First-principles data

optB88-vdW predicts that La₈Sb₃As₂S₃ (space group C2/m, monoclinic) (under uniaxial strain of -1% in the [001] direction) has an electronic DOS in a window of about ±0.4 eV centered on the Fermi energy of 0.396 states/eV per atom. GGA-PBEsol predicts that VAg₅ (space group P2/m, monoclinic) (1.5 GPa) has an electronic DOS in a window of about ±0.4 eV centered on the Fermi energy of 0.625 states/eV per atom and a maximum spin magnetic moment on a single atom of 2.496 μ_B. vdW-DF3-opt1 predicts that Mo2WSi3C6 (space group P3m1) has an electronic DOS in a window of about ±0.4 eV centered on the Fermi energy of 0.406 states/eV per atom. optB88-vdW gives Hf₃SnSe₇Te (space group P3m1, trigonal) an electronic DOS in a window of about ±0.4 eV centered on the Fermi energy of 0.211 states/eV per atom. r2SCAN meta-GGA gives Ti4Ag3Au5 (space group I4mm) (I4mm order with 40% unlike pairs) an electronic DOS in a window of about ±0.4 eV centered on the Fermi energy of 0.404 states/eV per atom and an E − E(Imm2 ordering) of 9.520 meV atom⁻¹. GGA-PBEsol gives Pb₅Se₆ (space group C2/m, monoclinic) (lattice parameters set to Sn₅Se₆ values) an electronic DOS in a window of about ±0.4 eV centered on the Fermi energy of 0.501 states/eV per atom. GGA-PBEsol predicts that TiZnCu (space group P6/mmm, hexagonal) has an electronic DOS in a window of about ±0.4 eV centered on the Fermi energy of 0.537 states/eV per atom. HSEsol gives Ta₂RuAl₃ (space group P6₃/mmc, hexagonal) an electronic DOS in a window of about ±0.4 eV centered on the Fermi energy of 0.473 states/eV per atom. GGA-PBEsol gives In₄Sn₄Bi₃Sb (space group P-43m, cubic) (0.5 GPa) (remark: doubtful) an electronic DOS in a window of about ±0.4 eV centered on the Fermi energy of 0.315 states/eV per atom. r2SCAN meta-GGA predicts that V4Rh4As3P (space group Pm) has an electronic DOS in a window of about ±0.4 eV centered on the Fermi energy of 0.558 states/eV per atom, a spin polarisation near the Fermi level of 30.20 % and a maximum spin magnetic moment on a single atom of 1.272 μ_B. AM05 predicts that FePt₂Zn (space group Pmmm, orthorhombic) (moments aligned in the same direction) has an electronic DOS in a window of about ±0.4 eV centered on the Fermi energy of 0.620 states/eV per atom, a spin polarisation near the Fermi level of -55.76 % and a maximum spin magnetic moment on a single atom of 3.003 μ_B. OFR2 predicts that Zr₃Ti₃C₂N₄ (space group Pmm2, orthorhombic) has an electronic DOS in a window of about ±0.4 eV centered on the Fermi energy of 0.341 states/eV per atom. optB88-vdW predicts that Zn₂HgO₃ (space group C2/m, monoclinic) has an electronic DOS in a window of about ±0.4 eV centered on the Fermi energy of 0.164 states/eV per atom. r2SCAN meta-GGA gives FePtNi₁₄ (space group Amm2, orthorhombic) an electronic DOS in a window of about ±0.4 eV centered on the Fermi energy of 1.038 states/eV per atom, a spin polarisation near the Fermi level of -72.99 % and a maximum spin magnetic moment on a single atom of 3.203 μ_B. rMS-RPBEl gives Ag2TlO4 (space group I41/a) (remark: doubtful: the average over energy may be far from the value at the Fermi level itself, and can even change the other way) an electronic DOS in a window of about ±0.4 eV centered on the Fermi energy of 0.470 states/eV per atom. r2SCAN meta-GGA predicts that Ta3WSi2C6 (space group P3m1) has an electronic DOS in a window of about ±0.4 eV centered on the Fermi energy of 0.350 states/eV per atom. vdW-DF-cx gives HgZnSn₂Sb₄ (space group Aem2, orthorhombic) an electronic DOS in a window of about ±0.4 eV centered on the Fermi energy of 0.131 states/eV per atom. r2SCAN meta-GGA gives HfZr₂PdNi₃Sb₄ (space group Pm, monoclinic) (under biaxial strain of -1.6% in the (001) plane) an electronic DOS in a window of about ±0.4 eV centered on the Fermi energy of 0.446 states/eV per atom, an E_strain of 5.292 meV atom⁻¹ and an average in-plane stress (σxx + σyy)/2 (tensile > 0) of -2.703 GPa. GGA-PBEsol predicts that MnFeCo₆ (space group Pmmm, orthorhombic) (remark: doubtful) has an electronic DOS in a window of about ±0.4 eV centered on the Fermi energy of 1.432 states/eV per atom, a spin polarisation near the Fermi level of -22.87 %, a maximum spin magnetic moment on a single atom of 1.934 μ_B and an E − E(Cmmm ordering) of -0.355 meV atom⁻¹. GGA-PBEsol gives TiHf₂NbO₈ (space group Cm, monoclinic) (remark: doubtful: the average over energy may be far from the value at the Fermi level itself, and can even change the other way) an electronic DOS in a window of about ±0.4 eV centered on the Fermi energy of 0.591 states/eV per atom. mBEEF gives Ca2Ag7AuP4 (space group Pm) (-1.2% biaxial strain in the (001) plane) an electronic DOS in a window of about ±0.4 eV centered on the Fermi energy of 0.155 states/eV per atom. HSE12 gives Pt5Al7 (space group Amm2) (on the lattice of Ag5Al7) an electronic DOS in a window of about ±0.4 eV centered on the Fermi energy of 0.302 states/eV per atom. v2-sregTM predicts that Si₆C₅Sn (space group P3m1, trigonal) (0.5 GPa) has an electronic DOS in a window of about ±0.4 eV centered on the Fermi energy of 0.238 states/eV per atom. r2SCAN meta-GGA gives PdSiTe (space group Pca2₁, orthorhombic) (remark: doubtful: the average over energy may be far from the value at the Fermi level itself, and can even change the other way) an electronic DOS in a window of about ±0.4 eV centered on the Fermi energy of 0.176 states/eV per atom. GGA-PBEsol predicts that Ba₅SrLa₂In₈ (space group I4/mmm, tetragonal) (under biaxial strain of -1% in the (100) plane) has an electronic DOS in a window of about ±0.4 eV centered on the Fermi energy of 0.733 states/eV per atom, an E_strain of 1.770 meV atom⁻¹ and an average in-plane stress (σxx + σyy)/2 (tensile > 0) of -0.833 GPa. DFT-LDA gives C₈H₆N₂O₂Te₄ (space group P-1, triclinic) (under biaxial strain of +1.5% in the (010) plane) an electronic DOS in a window of about ±0.4 eV centered on the Fermi energy of 0.102 states/eV per atom. HSE06 hybrid DFT gives Pb5Si4C3 (space group Pm) an electronic DOS in a window of about ±0.4 eV centered on the Fermi energy of 0.204 states/eV per atom. r2SCAN meta-GGA predicts that CoNi5O8 (space group F-43m) (-1% biaxial strain in the (111) plane) (remark: doubtful: the cells may be in different spin or electronic states, so their differences needn't come from the stated change) has an electronic DOS in a window of about ±0.4 eV centered on the Fermi energy of 0.544 states/eV per atom, a spin polarisation near the Fermi level of 84.09 % and a maximum spin magnetic moment on a single atom of 2.305 μ_B. HSE06 hybrid DFT predicts that CoNi₅S₈ (space group F-43m, cubic) has an electronic DOS in a window of about ±0.4 eV centered on the Fermi energy of 0.304 states/eV per atom. HSE06 hybrid DFT predicts that NbNi₂Al₈ (space group Immm, orthorhombic) (+4.5% (100) biaxial strain, out-of-plane dimension fixed) has an electronic DOS in a window of about ±0.4 eV centered on the Fermi energy of 0.242 states/eV per atom, an E_strain of 46.06 meV atom⁻¹ and an average in-plane stress (σxx + σyy)/2 (tensile > 0) of 9.961 GPa. r2SCAN meta-GGA gives Hf₃Fe (space group Pnma, orthorhombic) an electronic DOS in a window of about ±0.4 eV centered on the Fermi energy of 0.998 states/eV per atom and a total energy with respect to the Cmcm structure of 21.81 meV atom⁻¹. MS2 predicts that Sb3Te3O (space group P63/m) (remark: doubtful) has an electronic DOS in a window of about ±0.4 eV centered on the Fermi energy of 0.345 states/eV per atom.